When chromium-site manganese (Mn_Cr) in Mo3Cr [Pm-3n] (1 in 8) is calculated with PBEsol (remark: doubtful), the spin polarisation in the vicinity of the Fermi level is 1.79 %.
When the (100) LaMn2SiN surface [Cmcm] (3.8 Å film) is calculated with HSE06 (remark: not the ground state; doubtful), the spin polarisation in the vicinity of the Fermi level is 7.93 %.